According to MACE-MPA-0 (machine-learned potential), Ti3VRh4 [I4/mmm] has a Debye temperature derived from elastic moduli of 343.4 K.
At the DFT-PBEsol level, NiGeP3 [Cc] shows a Debye temperature derived from elastic moduli of 480.3 K.